Simulation summary

## YCu6Si2 [P4/mmm]
r²SCAN results
permittivity at 633 nm (ε1): -8.9
permittivity at 633 nm (ε2): 12

## Ca2Rh4AlSi3 [P-4m2]
r²SCAN results
permittivity at 633 nm (ε1): -7.3
permittivity at 633 nm (ε2): 14

## ZrIrAl5 [P4/mmm]
r²SCAN results
permittivity at 633 nm (ε1): 1.7
permittivity at 633 nm (ε2): 18

## Au6Ga2Al [P-62m]
r²SCAN results
permittivity at 633 nm (ε1): -22
permittivity at 633 nm (ε2): 22

## orthorhombic IrLaCa₂ [Cmcm, #63]
r²SCAN+rVV10 results
permittivity at 633 nm (ε1): -1.7
permittivity at 633 nm (ε2): 13

## monoclinic Ga₂CuLa₈ [C2/m, #12]
r²SCAN results
permittivity at 633 nm (ε1): -9.3
permittivity at 633 nm (ε2): 26

## tetragonal SnRh₉Hf₂ [P4/mmm, #123]
r²SCAN results
permittivity at 633 nm (ε1): -14
permittivity at 633 nm (ε2): 23

## tetragonal ordered HfIn₀.₅Al₀.₅ [P4/mmm, #123]
r²SCAN results
permittivity at 633 nm (ε1): 3.8
permittivity at 633 nm (ε2): 17